DFT results

rhombohedral InSnCl3 [R3c]
functional: r2SCAN+rVV10
main component V_zz of the EFG tensor at In: -2.86 ×10²¹ V/m²
η of the EFG at In: 0.00
size of the In NMR quadrupolar coupling C_Q: 53.4 MHz
In NQR frequency ν_NQR (highest line): 8.89 MHz
main component V_zz of the EFG tensor at Sn: -12.7 ×10²¹ V/m²
η of the EFG at Sn: 0.00

monoclinic La8AgAu2 [C2/m]
functional: r²SCAN
mean atomic volume: 31.7 A^3/atom

monoclinic RuIr2Te6 [C2/m]
functional: r²SCAN
CIELAB lightness L*: 77
a*: -1
CIELAB b*: 0.00
CIELAB chroma C*: 1

Rb3Mn2Cl2F5 [I4/mmm]
functional: r2SCAN+U
average Bader volume of Rb: 23.9 Å3
average Bader volume of Mn: 10.4 Å3
average Bader volume of Cl: 32.3 Å3
average Bader volume of F: 14.9 Å3

tetragonal SrPbBr2F2 [P4mm]
functional: r²SCAN
electron occupation of the 2p subshell per fluorine atom: 5.7
centroid of the occupied F 2p PDOS (E_VBM = 0): -3.38 eV

EuRhAl4Si2 [P4/mmm]
functional: r²SCAN
shear modulus μ: 55.8 GPa
elastic modulus (E): 141 GPa
ν: 0.26
mass density: 4.86 g/cm^3
bulk modulus of elasticity: 99.1 GPa
universal anisotropy index (5G_V/G_R + K_V/K_R − 6): 0.13

cubic NaSrHfSbO6 [F-43m]
functional: r²SCAN
nearest-neighbour Sb–O distance: 1.96 angstrom
nearest-neighbour Hf–O distance: 2.05 angstrom
nearest-neighbour Na–O distance: 2.84 angstrom
nearest-neighbour Sr–O distance: 2.84 angstrom

SrAgAuGa2 [Imm2]
functional: r²SCAN
shear modulus μ: 19.3 GPa
elastic modulus (E): 53.0 GPa
ν: 0.37
mass density: 8.10 g/cm^3
bulk modulus of elasticity: 68.4 GPa
universal anisotropy index (5G_V/G_R + K_V/K_R − 6): 0.88